DFT results

Crystal  Symmetry  Case  Method  Result  experiment
NpPd2Sb  P63/mcm  -  r2SCAN+rVV10  formation energy -0.77 eV atom⁻¹  -
LiZnScN2  P3m1  -  r2SCAN  mass density 4.73 g/cc; E_hull (compound itself excluded from the hull) 54 meV/atom; cohesive energy Ec 4.38 eV atom⁻¹  -
tetragonal YNiCoO4  #119  -  r2SCAN+U  maximum magnetic moment on an individual atom 2.80 Bohr magnetons; magnetization 0.00 T  -
LiF  Fm-3m  -  derived from diffusion Monte Carlo on cohesion (with LDA's fixed nodes) and from the RPA on formation and cohesion (on r2SCAN's orbitals)  RPA underbinding in the cohesive energy 0.21 eV atom⁻¹  -
hexagonal Nb4VN6  #188  double counting: following, bands: r2scan, kelvin: 600  r2SCAN+DMFT at 600 K  percentage of magnetic-ion-derived states at the poorer edge of the DMFT gap Eg, reported as 0 if Eg is zero or set by a wide band 0.00 %  -
orthorhombic BeGaSiP3  #17  -  r2SCAN+rVV10  mass density 3.11 g/cc; E_hull (compound itself excluded from the hull) 17 meV/atom; cohesive energy Ec 4.19 eV atom⁻¹  -
cubic CaIn5Sb3  #215  -  a learned potential, on a structure that the potential relaxed and DFT didn't  volume after relaxation with a machine-learning interatomic potential instead of DFT 32.92 A^3/atom; energy of formation ΔEf from a machine-learned interatomic potential at the geometry optimized with that potential rather than DFT -0.180 eV atom⁻¹; ΔE_MLIP vs. competing phases (MLIP-relaxed, not DFT-relaxed) 150 meV/atom  -
tetragonal Au2AgGa  #82  -  PBEsol  net magnetic moment μ 0.00 μB per atom  -
monoclinic HfTiSbSe6  #11  -  r2SCAN+rVV10  cell volume per atom 25.3 A^3/atom  -
monoclinic Ca2Fe2TaN5  #5  -  HSE06  maximum magnetic moment on an individual atom 3.54 Bohr magnetons; magnetization 0.00 T; energy gain of the FM state over the most stable alternative spin configuration -375 meV per magnetic atom  -
cubic Ti3Co20B6(110) surface  #225  -  r2SCAN  surface energy γ 2.77 J m-2  -
rhombohedral Co3Ga4  #166  -  r2SCAN  net magnetic moment μ 0.00 μB per atom  -
Sc3HO2S2  P3m1  -  r2SCAN+rVV10  cell volume per atom 13.1 A^3/atom  -
tetragonal silicon(IV) oxide  #122  -  PBE0  calculated energy gap 8.46 eV  SiO2 (amorphous, fused silica): band gap = 8.7 eV
tetragonal Ni9Ge(111) surface  #83  -  r2SCAN  work function Φ 4.45 eV  -
orthorhombic Al2O2(CO3)  #29  -  HSE06+D3  formation energy -2.50 eV atom⁻¹  -